{"compound": "La2IrAg", "space_group": "P21/m", "method": "PET-OMat-S (machine-learned potential)", "Voigt–Reuss–Hill shear modulus [GPa]": 16.13, "Young's modulus (Voigt–Reuss–Hill average) [GPa]": 43.81, "polycrystalline Poisson's ratio ν (Hill average)": 0.358, "polycrystalline longitudinal elastic wave velocity vl [km s⁻¹]": 2.875, "aggregate shear-wave velocity VS [km s⁻¹]": 1.353, "elastic Debye temperature θD [K]": 150.7}
{"compound": "LuTlSSe", "space_group": "P-6m2", "method": "SevenNet-l3i5 (machine-learned potential)", "Voigt–Reuss–Hill shear modulus [GPa]": 19.83, "Young's modulus (Voigt–Reuss–Hill average) [GPa]": 51.56, "elastic stiffness coefficient c11 [GPa]": 76.40, "elastic stiffness coefficient c12 [GPa]": 28.33, "elastic stiffness coefficient c13 [GPa]": 27.25, "elastic stiffness coefficient c33 [GPa]": 68.59}
{"compound": "Cs3KH4O4", "space_group": "P1", "method": "PBEsol", "Voigt–Reuss–Hill shear modulus [GPa]": 11.10, "Young's modulus (Voigt–Reuss–Hill average) [GPa]": 28.81, "frequency of the highest optical mode at Γ in the computed cell [1/cm]": 3330, "CsHO–KHO mixing energy (Cmc21 endmembers as reference) [meV atom⁻¹]": 13.78, "polycrystalline Poisson's ratio ν (Hill average)": 0.298, "polycrystalline longitudinal elastic wave velocity vl [km s⁻¹]": 3.034}
{"compound": "Ti2TaGe6", "space_group": "C222", "method": "PET-MAD-S 1.6 (machine-learned potential)", "Voigt–Reuss–Hill shear modulus [GPa]": 86.73, "Young's modulus (Voigt–Reuss–Hill average) [GPa]": 208.8, "polycrystalline Poisson's ratio ν (Hill average)": 0.204, "polycrystalline longitudinal elastic wave velocity vl [km s⁻¹]": 5.295, "aggregate shear-wave velocity VS [km s⁻¹]": 3.229, "elastic Debye temperature θD [K]": 423.1}
{"compound": "TaMn4Rh", "space_group": "F-43m", "method": "PBEsol", "Voigt–Reuss–Hill shear modulus [GPa]": 123.4, "Young's modulus (Voigt–Reuss–Hill average) [GPa]": 324.4, "elastic stiffness coefficient c11 [GPa]": 454.0, "elastic stiffness coefficient c12 [GPa]": 210.7, "elastic stiffness coefficient c44 [GPa]": 124.5, "polycrystalline Poisson's ratio ν (Hill average)": 0.315}
{"compound": "ordered In0.4Ga0.4Al0.2Sb", "space_group": "I-4m2", "method": "PET-OMat-S (machine-learned potential)", "Voigt–Reuss–Hill shear modulus [GPa]": 22.38, "Young's modulus (Voigt–Reuss–Hill average) [GPa]": 56.88, "elastic stiffness coefficient c11 [GPa]": 74.85, "elastic stiffness coefficient c12 [GPa]": 17.56, "elastic stiffness coefficient c13 [GPa]": 31.89, "elastic stiffness coefficient c33 [GPa]": 60.21}
{"compound": "In6N2PAs3", "space_group": "P3m1", "method": "MACE-MPA-0 (machine-learned potential)", "Voigt–Reuss–Hill shear modulus [GPa]": 22.46, "Young's modulus (Voigt–Reuss–Hill average) [GPa]": 60.20, "elastic stiffness coefficient c11 [GPa]": 97.72, "elastic stiffness coefficient c12 [GPa]": 48.10, "elastic stiffness coefficient c13 [GPa]": 40.37, "elastic stiffness coefficient c33 [GPa]": 112.6}
{"compound": "KBC", "space_group": "P63/mmc", "method": "SevenNet-0 (machine-learned potential)", "remark": "doubtful: it relaxed to a cell whose proportions differ from the given one's by over 8%", "Voigt–Reuss–Hill shear modulus [GPa]": 38.85, "Young's modulus (Voigt–Reuss–Hill average) [GPa]": 104.4, "elastic stiffness coefficient c11 [GPa]": 359.1, "elastic stiffness coefficient c12 [GPa]": 135.7, "elastic stiffness coefficient c13 [GPa]": 86.53, "elastic stiffness coefficient c33 [GPa]": 69.09}
{"compound": "Ru4NiPt3P4", "space_group": "P-43m", "method": "HSEsol", "Voigt–Reuss–Hill shear modulus [GPa]": 117.1, "Young's modulus (Voigt–Reuss–Hill average) [GPa]": 308.6, "elastic stiffness coefficient c11 [GPa]": 590.2, "elastic stiffness coefficient c12 [GPa]": 126.4, "elastic stiffness coefficient c44 [GPa]": 71.38, "polycrystalline Poisson's ratio ν (Hill average)": 0.317}
{"compound": "ordered CdSiP0.5As1.5", "space_group": "C2", "method": "SG4", "Voigt–Reuss–Hill shear modulus [GPa]": 32.45, "Young's modulus (Voigt–Reuss–Hill average) [GPa]": 84.66, "polycrystalline Poisson's ratio ν (Hill average)": 0.304, "polycrystalline longitudinal elastic wave velocity vl [km s⁻¹]": 4.864, "aggregate shear-wave velocity VS [km s⁻¹]": 2.579, "elastic Debye temperature θD [K]": 302.5}
{"compound": "hexagonal diamond Si", "space_group": "P63/mmc", "experimental value": "Si (Fd-3m): shear modulus 64.1 GPa; Si (phase not stated): Young's modulus 160 GPa (membrane material)", "method": "PBEsol", "Voigt–Reuss–Hill shear modulus [GPa]": 60.71, "Young's modulus (Voigt–Reuss–Hill average) [GPa]": 149.8, "elastic stiffness coefficient c11 [GPa]": 185.8, "elastic stiffness coefficient c12 [GPa]": 53.84, "elastic stiffness coefficient c13 [GPa]": 38.55, "elastic stiffness coefficient c33 [GPa]": 211.7}
{"compound": "AgBC4P4", "space_group": "P-43m", "method": "PBEsol", "Voigt–Reuss–Hill shear modulus [GPa]": 0.94, "Young's modulus (Voigt–Reuss–Hill average) [GPa]": 2.78, "elastic stiffness coefficient c11 [GPa]": 34.19, "elastic stiffness coefficient c12 [GPa]": 33.36, "elastic stiffness coefficient c44 [GPa]": 1.60, "frequency of the highest optical mode at Γ in the computed cell [1/cm]": 1482}
{"compound": "SrCu2Si", "space_group": "P63/mmc", "method": "PET-MAD-S 1.6 (machine-learned potential)", "Voigt–Reuss–Hill shear modulus [GPa]": 38.02, "Young's modulus (Voigt–Reuss–Hill average) [GPa]": 96.84, "elastic stiffness coefficient c11 [GPa]": 174.5, "elastic stiffness coefficient c12 [GPa]": 47.68, "elastic stiffness coefficient c13 [GPa]": 25.60, "elastic stiffness coefficient c33 [GPa]": 114.2}
{"compound": "ordered Na2Se0.25S0.75", "space_group": "Pm-3m", "method": "PBEsol", "Voigt–Reuss–Hill shear modulus [GPa]": 17.70, "Young's modulus (Voigt–Reuss–Hill average) [GPa]": 44.09, "frequency of the highest optical mode at Γ in the computed cell [1/cm]": 249.5, "Na2S–Na2Se mixing energy (Fm-3m endmembers as reference) [meV atom⁻¹]": 3.251, "polycrystalline Poisson's ratio ν (Hill average)": 0.246, "polycrystalline longitudinal elastic wave velocity vl [km s⁻¹]": 4.985}
{"compound": "ordered MgLaLiSi1.5Ge0.5", "space_group": "C2", "method": "PET-MAD-S 1.6 (machine-learned potential)", "Voigt–Reuss–Hill shear modulus [GPa]": 43.20, "Young's modulus (Voigt–Reuss–Hill average) [GPa]": 104.6, "polycrystalline Poisson's ratio ν (Hill average)": 0.210, "polycrystalline longitudinal elastic wave velocity vl [km s⁻¹]": 5.471, "aggregate shear-wave velocity VS [km s⁻¹]": 3.313, "elastic Debye temperature θD [K]": 395.3}
{"compound": "Ta3Cu2Al3", "space_group": "P3m1", "method": "PET-OMat-S (machine-learned potential)", "Voigt–Reuss–Hill shear modulus [GPa]": 47.26, "Young's modulus (Voigt–Reuss–Hill average) [GPa]": 125.3, "elastic stiffness coefficient c11 [GPa]": 193.7, "elastic stiffness coefficient c12 [GPa]": 119.4, "elastic stiffness coefficient c13 [GPa]": 49.25, "elastic stiffness coefficient c33 [GPa]": 255.0}
{"compound": "TiSi3C4", "space_group": "P-4m2", "method": "SevenNet-0 (machine-learned potential)", "Voigt–Reuss–Hill shear modulus [GPa]": 82.79, "Young's modulus (Voigt–Reuss–Hill average) [GPa]": 218.4, "elastic stiffness coefficient c11 [GPa]": 358.8, "elastic stiffness coefficient c12 [GPa]": 84.68, "elastic stiffness coefficient c13 [GPa]": 165.6, "elastic stiffness coefficient c33 [GPa]": 264.4}
{"compound": "PtCuIn4", "space_group": "I422", "method": "PBEsol", "Voigt–Reuss–Hill shear modulus [GPa]": 26.68, "Young's modulus (Voigt–Reuss–Hill average) [GPa]": 73.30, "elastic stiffness coefficient c11 [GPa]": 143.8, "elastic stiffness coefficient c12 [GPa]": 79.90, "elastic stiffness coefficient c13 [GPa]": 74.38, "elastic stiffness coefficient c33 [GPa]": 127.0}
{"compound": "Cu6ZnGa", "space_group": "P-6m2", "method": "PET-MAD-S 1.6 (machine-learned potential)", "Voigt–Reuss–Hill shear modulus [GPa]": 55.94, "Young's modulus (Voigt–Reuss–Hill average) [GPa]": 146.7, "elastic stiffness coefficient c11 [GPa]": 212.1, "elastic stiffness coefficient c12 [GPa]": 106.2, "elastic stiffness coefficient c13 [GPa]": 73.20, "elastic stiffness coefficient c33 [GPa]": 237.9}
{"compound": "In2ZnHfN4", "space_group": "Pm", "method": "MACE-MPA-0 (machine-learned potential)", "Voigt–Reuss–Hill shear modulus [GPa]": 48.03, "Young's modulus (Voigt–Reuss–Hill average) [GPa]": 127.4, "polycrystalline Poisson's ratio ν (Hill average)": 0.326, "polycrystalline longitudinal elastic wave velocity vl [km s⁻¹]": 5.025, "aggregate shear-wave velocity VS [km s⁻¹]": 2.552, "elastic Debye temperature θD [K]": 346.0}
{"compound": "MgCoO2", "space_group": "P4/mmm", "method": "rigid-ion Morse (force field)", "remark": "not the ground state", "Voigt–Reuss–Hill shear modulus [GPa]": 97.87, "Young's modulus (Voigt–Reuss–Hill average) [GPa]": 244.9, "elastic stiffness coefficient c11 [GPa]": 298.9, "elastic stiffness coefficient c12 [GPa]": 86.62, "elastic stiffness coefficient c13 [GPa]": 106.1, "elastic stiffness coefficient c33 [GPa]": 280.9}
{"compound": "Sc4AuCu3", "space_group": "P4/mmm", "method": "PET-MAD-S 1.6 (machine-learned potential)", "Voigt–Reuss–Hill shear modulus [GPa]": 40.35, "Young's modulus (Voigt–Reuss–Hill average) [GPa]": 104.7, "elastic stiffness coefficient c11 [GPa]": 141.4, "elastic stiffness coefficient c12 [GPa]": 48.50, "elastic stiffness coefficient c13 [GPa]": 66.76, "elastic stiffness coefficient c33 [GPa]": 130.6}
{"compound": "Na2HgSiS2Se2", "space_group": "C2", "method": "PET-OMAD-S+D3(BJ) (machine-learned potential)", "Voigt–Reuss–Hill shear modulus [GPa]": 13.55, "Young's modulus (Voigt–Reuss–Hill average) [GPa]": 36.41, "polycrystalline Poisson's ratio ν (Hill average)": 0.344, "polycrystalline longitudinal elastic wave velocity vl [km s⁻¹]": 3.474, "aggregate shear-wave velocity VS [km s⁻¹]": 1.696, "elastic Debye temperature θD [K]": 202.8}
{"compound": "LaGaSeS", "space_group": "Pm", "method": "MACE-MPA-0 (machine-learned potential)", "Voigt–Reuss–Hill shear modulus [GPa]": 28.08, "Young's modulus (Voigt–Reuss–Hill average) [GPa]": 71.24, "polycrystalline Poisson's ratio ν (Hill average)": 0.269, "polycrystalline longitudinal elastic wave velocity vl [km s⁻¹]": 4.023, "aggregate shear-wave velocity VS [km s⁻¹]": 2.263, "elastic Debye temperature θD [K]": 259.1}
{"compound": "Al2SSe2", "space_group": "C2/m", "method": "PBEsol", "Voigt–Reuss–Hill shear modulus [GPa]": 39.74, "Young's modulus (Voigt–Reuss–Hill average) [GPa]": 95.17, "polycrystalline Poisson's ratio ν (Hill average)": 0.197, "polycrystalline longitudinal elastic wave velocity vl [km s⁻¹]": 5.095, "aggregate shear-wave velocity VS [km s⁻¹]": 3.129}
{"compound": "Si7Sn", "space_group": "I-42m", "method": "PET-OMAD-S (machine-learned potential)", "Voigt–Reuss–Hill shear modulus [GPa]": 42.39, "Young's modulus (Voigt–Reuss–Hill average) [GPa]": 108.0, "elastic stiffness coefficient c11 [GPa]": 120.1, "elastic stiffness coefficient c12 [GPa]": 58.77, "elastic stiffness coefficient c13 [GPa]": 59.58, "elastic stiffness coefficient c33 [GPa]": 118.7}
{"compound": "ZnCu2GeTeSe3", "space_group": "Cm", "method": "PBEsol", "Voigt–Reuss–Hill shear modulus [GPa]": 27.00, "Young's modulus (Voigt–Reuss–Hill average) [GPa]": 71.21, "polycrystalline Poisson's ratio ν (Hill average)": 0.319, "polycrystalline longitudinal elastic wave velocity vl [km s⁻¹]": 4.191, "aggregate shear-wave velocity VS [km s⁻¹]": 2.162, "elastic Debye temperature θD [K]": 254.8}
{"compound": "CaMg2CdO4", "space_group": "Cmmm", "method": "SG4", "Voigt–Reuss–Hill shear modulus [GPa]": 76.50, "Young's modulus (Voigt–Reuss–Hill average) [GPa]": 193.9, "frequency of the highest optical mode at Γ in the computed cell [1/cm]": 565.3, "Mg3CdO4–Ca3CdO4 mixing energy (Cmmm endmembers as reference) [meV atom⁻¹]": 101.3, "polycrystalline Poisson's ratio ν (Hill average)": 0.267, "polycrystalline longitudinal elastic wave velocity vl [km s⁻¹]": 7.140}
{"compound": "HfNbCN", "space_group": "P-6m2", "method": "PET-MAD-S 1.6 (machine-learned potential)", "Voigt–Reuss–Hill shear modulus [GPa]": 164.4, "Young's modulus (Voigt–Reuss–Hill average) [GPa]": 406.1, "elastic stiffness coefficient c11 [GPa]": 495.2, "elastic stiffness coefficient c12 [GPa]": 151.7, "elastic stiffness coefficient c13 [GPa]": 111.8, "elastic stiffness coefficient c33 [GPa]": 562.8}
{"compound": "YMn2O6", "space_group": "P-31m", "method": "SevenNet-0 (machine-learned potential)", "Voigt–Reuss–Hill shear modulus [GPa]": 57.30, "Young's modulus (Voigt–Reuss–Hill average) [GPa]": 150.7, "elastic stiffness coefficient c11 [GPa]": 234.4, "elastic stiffness coefficient c12 [GPa]": 108.4, "elastic stiffness coefficient c13 [GPa]": 93.99, "elastic stiffness coefficient c33 [GPa]": 174.3}
{"compound": "CaZnIn", "space_group": "I4/mmm", "method": "PET-OMat-S (machine-learned potential)", "Voigt–Reuss–Hill shear modulus [GPa]": 16.46, "Young's modulus (Voigt–Reuss–Hill average) [GPa]": 42.69, "elastic stiffness coefficient c11 [GPa]": 46.48, "elastic stiffness coefficient c12 [GPa]": 24.05, "elastic stiffness coefficient c13 [GPa]": 28.71, "elastic stiffness coefficient c33 [GPa]": 65.41}
{"compound": "ZrTa2CN2", "space_group": "I4mm", "method": "PET-MAD-S 1.6 (machine-learned potential)", "Voigt–Reuss–Hill shear modulus [GPa]": 128.5, "Young's modulus (Voigt–Reuss–Hill average) [GPa]": 327.8, "elastic stiffness coefficient c11 [GPa]": 412.5, "elastic stiffness coefficient c12 [GPa]": 242.7, "elastic stiffness coefficient c13 [GPa]": 111.0, "elastic stiffness coefficient c33 [GPa]": 446.7}